With r²SCAN+SOC, we obtain for Al2NbRu (I-4m2) an enthalpy of formation of -0.4 eV per atom.
With MACE-MPA-0 (machine-learned potential), we obtain for Ge4NbW (P4/mmm) a bulk modulus K of 159 GPa.
Calculations on cubic Ca3Cl3P with PET-MAD-S 1.6 (machine-learned potential) yield a Voigt–Reuss–Hill shear modulus of 29.43 GPa, an E_VRH of 71.40 GPa, a stiffness matrix element C11 of 98.17 GPa, a stiffness matrix element C12 of 13.08 GPa, a stiffness matrix element C44 of 22.92 GPa and an isotropic Poisson ratio (VRH) of 0.213.
Calculations on Ba7Sr (Fm-3m) with PBEsol yield a maximum zone-centre vibrational frequency of the computational cell of 88.59 1/cm, a ΔE_mix vs. Fm-3m Sr and Fm-3m Ba of 3.202 meV atom⁻¹ and an isotropic Poisson ratio (VRH) of 0.287.